## ScAsO3 in R3m
r²SCAN results
upper limit of the phonon spectrum: 790 cm⁻¹
highest Γ-point LO phonon wavenumber: 765 cm⁻¹
mean phonon frequency: 360 cm⁻¹
ΘD from the first moment of the phonon DOS: 690 K
largest gap in the vibrational density of states (VDOS): 60 cm⁻¹
zero-point energy: 66.9 meV/atom

## ZnAsF5 in C2/c
r²SCAN results
upper limit of the phonon spectrum: 661 cm⁻¹
highest Γ-point LO phonon wavenumber: 661 cm⁻¹
mean phonon frequency: 259 cm⁻¹
ΘD from the first moment of the phonon DOS: 497 K
largest gap in the vibrational density of states (VDOS): 0 cm⁻¹
zero-point energy: 48.1 meV/atom

## Ba7Ti2Ta4O21 in R-3m
r²SCAN results
upper limit of the phonon spectrum: 867 cm⁻¹
highest Γ-point LO phonon wavenumber: 867 cm⁻¹
mean phonon frequency: 314 cm⁻¹
ΘD from the first moment of the phonon DOS: 603 K
largest gap in the vibrational density of states (VDOS): 35 cm⁻¹
zero-point energy: 58.5 meV/atom

## NASICON-type Ti2(PO4)3
r²SCAN results
remark: may be too low, without LO-TO splitting
upper limit of the phonon spectrum: 1122 cm⁻¹

## strontium orthogermanate in P2_1/c
r²SCAN results
upper limit of the phonon spectrum: 841 cm⁻¹
highest Γ-point LO phonon wavenumber: 841 cm⁻¹
mean phonon frequency: 313 cm⁻¹
ΘD from the first moment of the phonon DOS: 600 K
largest gap in the vibrational density of states (VDOS): 237 cm⁻¹
zero-point energy: 58.2 meV/atom

## stannite-type CFTSe
r²SCAN results
remark: may be too low, without LO-TO splitting
upper limit of the phonon spectrum: 252 cm⁻¹

## Hg3AsS4Cl in P6_3mc
r²SCAN+rVV10 results
upper limit of the phonon spectrum: 384 cm⁻¹
mean phonon frequency: 163 cm⁻¹
ΘD from the first moment of the phonon DOS: 313 K
largest gap in the vibrational density of states (VDOS): 41 cm⁻¹
zero-point energy: 30.3 meV/atom
cV(298 K): 0.249 J/(g K)

## Ge2O3F2 in P-1
r²SCAN results
upper limit of the phonon spectrum: 966 cm⁻¹
highest Γ-point LO phonon wavenumber: 966 cm⁻¹
mean phonon frequency: 406 cm⁻¹
ΘD from the first moment of the phonon DOS: 779 K
largest gap in the vibrational density of states (VDOS): 76 cm⁻¹
zero-point energy: 75.5 meV/atom

## germanium dioxide in Cc
r²SCAN results
upper limit of the phonon spectrum: 1018 cm⁻¹
highest Γ-point LO phonon wavenumber: 1018 cm⁻¹

## CoAl3O6 in R3
r²SCAN+U results
upper limit of the phonon spectrum: 844 cm⁻¹
highest Γ-point LO phonon wavenumber: 844 cm⁻¹
mean phonon frequency: 494 cm⁻¹
ΘD from the first moment of the phonon DOS: 949 K
largest gap in the vibrational density of states (VDOS): 0 cm⁻¹
zero-point energy: 92.0 meV/atom

## TbCu(SO4)(OH)3 in Pnma
r²SCAN results
upper limit of the phonon spectrum: 3737 cm⁻¹
mean phonon frequency: 724 cm⁻¹
ΘD from the first moment of the phonon DOS: 1388 K
largest gap in the vibrational density of states (VDOS): 2331 cm⁻¹
zero-point energy: 134.6 meV/atom
cV(298 K): 0.531 J/(g K)

## Y2BiWO8 in Cmmm
r²SCAN results
remark: has imaginary modes; may be too low, without LO-TO splitting
upper limit of the phonon spectrum: 823 cm⁻¹

## AgBiOF2 in Cmcm
r²SCAN results
upper limit of the phonon spectrum: 511 cm⁻¹
highest Γ-point LO phonon wavenumber: 511 cm⁻¹
mean phonon frequency: 203 cm⁻¹
ΘD from the first moment of the phonon DOS: 389 K
largest gap in the vibrational density of states (VDOS): 0 cm⁻¹
zero-point energy: 37.7 meV/atom

## ThOS in P4/nmm
r²SCAN results
upper limit of the phonon spectrum: 581 cm⁻¹
highest Γ-point LO phonon wavenumber: 580 cm⁻¹
mean phonon frequency: 246 cm⁻¹
ΘD from the first moment of the phonon DOS: 472 K
largest gap in the vibrational density of states (VDOS): 0 cm⁻¹
zero-point energy: 45.7 meV/atom

## fluorite-type PtGa2 in Fm-3m
r²SCAN results
upper limit of the phonon spectrum: 200 cm⁻¹
mean phonon frequency: 132 cm⁻¹
ΘD from the first moment of the phonon DOS: 253 K
largest gap in the vibrational density of states (VDOS): 0 cm⁻¹
zero-point energy: 24.6 meV/atom
cV(298 K): 0.215 J/(g K)

## magnesium niobate in Pbcn
r²SCAN results
upper limit of the phonon spectrum: 911 cm⁻¹
mean phonon frequency: 392 cm⁻¹
ΘD from the first moment of the phonon DOS: 752 K
largest gap in the vibrational density of states (VDOS): 0 cm⁻¹
zero-point energy: 72.9 meV/atom
cV(298 K): 0.540 J/(g K)

## Tm(SeO3)Cl in Pnma
r²SCAN results
upper limit of the phonon spectrum: 913 cm⁻¹
highest Γ-point LO phonon wavenumber: 913 cm⁻¹
mean phonon frequency: 309 cm⁻¹
ΘD from the first moment of the phonon DOS: 594 K
largest gap in the vibrational density of states (VDOS): 94 cm⁻¹
zero-point energy: 57.5 meV/atom

## molybdenum trioxide in P6_3/m
r²SCAN results
upper limit of the phonon spectrum: 1054 cm⁻¹
highest Γ-point LO phonon wavenumber: 1053 cm⁻¹
mean phonon frequency: 410 cm⁻¹
ΘD from the first moment of the phonon DOS: 787 K
largest gap in the vibrational density of states (VDOS): 99 cm⁻¹
zero-point energy: 76.3 meV/atom
measured: MoO3 (Pnma): Debye temperature 340 K (calorimetric, specific heat)

## copper indium telluride in Pmn2_1
r²SCAN+rVV10 results
remark: may be too low, without LO-TO splitting
upper limit of the phonon spectrum: 194 cm⁻¹

## SrLaCoO4 in Cmcm
r²SCAN+U results
upper limit of the phonon spectrum: 768 cm⁻¹
mean phonon frequency: 306 cm⁻¹
ΘD from the first moment of the phonon DOS: 588 K
largest gap in the vibrational density of states (VDOS): 15 cm⁻¹
zero-point energy: 57.0 meV/atom
cV(298 K): 0.408 J/(g K)

## BaSrTa2O7 in Immm
r²SCAN results
upper limit of the phonon spectrum: 901 cm⁻¹
highest Γ-point LO phonon wavenumber: 865 cm⁻¹
mean phonon frequency: 321 cm⁻¹
ΘD from the first moment of the phonon DOS: 617 K
largest gap in the vibrational density of states (VDOS): 0 cm⁻¹
zero-point energy: 59.8 meV/atom

## AgGeF6 in P-1
r²SCAN results
upper limit of the phonon spectrum: 709 cm⁻¹
highest Γ-point LO phonon wavenumber: 709 cm⁻¹
mean phonon frequency: 298 cm⁻¹
ΘD from the first moment of the phonon DOS: 571 K
largest gap in the vibrational density of states (VDOS): 20 cm⁻¹
zero-point energy: 55.4 meV/atom

## Zn3(AsO4)2·4H2O in P-1
r²SCAN results
upper limit of the phonon spectrum: 3541 cm⁻¹
highest Γ-point LO phonon wavenumber: 3541 cm⁻¹
mean phonon frequency: 805 cm⁻¹
ΘD from the first moment of the phonon DOS: 1544 K
largest gap in the vibrational density of states (VDOS): 1585 cm⁻¹
zero-point energy: 149.6 meV/atom

## Cu3Mg2SbO6 in R-3c
r²SCAN results
upper limit of the phonon spectrum: 774 cm⁻¹
highest Γ-point LO phonon wavenumber: 774 cm⁻¹
mean phonon frequency: 359 cm⁻¹
ΘD from the first moment of the phonon DOS: 689 K
largest gap in the vibrational density of states (VDOS): 39 cm⁻¹
zero-point energy: 66.8 meV/atom

## YAB (YAl3(BO3)4) in R32
r²SCAN results
upper limit of the phonon spectrum: 1467 cm⁻¹
highest Γ-point LO phonon wavenumber: 1467 cm⁻¹
mean phonon frequency: 587 cm⁻¹
ΘD from the first moment of the phonon DOS: 1125 K
largest gap in the vibrational density of states (VDOS): 198 cm⁻¹
zero-point energy: 109.1 meV/atom
measured: Debye temperature 820 K (calorimetric, approximate, from specific heat at 1.5-25 K)

## Sr2CoReO6 in R-3
r²SCAN+U results
remark: may be too low, without LO-TO splitting
upper limit of the phonon spectrum: 807 cm⁻¹

## Rb2Si4O9 in P6_3/m
r²SCAN results
upper limit of the phonon spectrum: 1206 cm⁻¹
mean phonon frequency: 485 cm⁻¹
ΘD from the first moment of the phonon DOS: 930 K
largest gap in the vibrational density of states (VDOS): 149 cm⁻¹
zero-point energy: 90.1 meV/atom
cV(298 K): 0.570 J/(g K)

## cubic perovskite thallium manganese fluoride
r²SCAN+U results
upper limit of the phonon spectrum: 479 cm⁻¹
highest Γ-point LO phonon wavenumber: 439 cm⁻¹
mean phonon frequency: 177 cm⁻¹
ΘD from the first moment of the phonon DOS: 339 K
largest gap in the vibrational density of states (VDOS): 16 cm⁻¹
zero-point energy: 32.9 meV/atom

## Ca2NAt in R-3m
r²SCAN results
upper limit of the phonon spectrum: 456 cm⁻¹
highest Γ-point LO phonon wavenumber: 454 cm⁻¹
mean phonon frequency: 188 cm⁻¹
ΘD from the first moment of the phonon DOS: 362 K
largest gap in the vibrational density of states (VDOS): 6 cm⁻¹
zero-point energy: 35.0 meV/atom

## La3SiN4F in Pnma
r²SCAN results
upper limit of the phonon spectrum: 899 cm⁻¹
highest Γ-point LO phonon wavenumber: 899 cm⁻¹
mean phonon frequency: 329 cm⁻¹
ΘD from the first moment of the phonon DOS: 630 K
largest gap in the vibrational density of states (VDOS): 172 cm⁻¹
zero-point energy: 61.1 meV/atom

## Sr2(CN2)Cl2 in C2/m
r²SCAN results
upper limit of the phonon spectrum: 2113 cm⁻¹
highest Γ-point LO phonon wavenumber: 2113 cm⁻¹
mean phonon frequency: 360 cm⁻¹
ΘD from the first moment of the phonon DOS: 691 K
largest gap in the vibrational density of states (VDOS): 732 cm⁻¹
zero-point energy: 67.0 meV/atom

## LaMn2AsN2 in P2_1/m
r²SCAN results
remark: has imaginary modes; may be too low, without LO-TO splitting
upper limit of the phonon spectrum: 685 cm⁻¹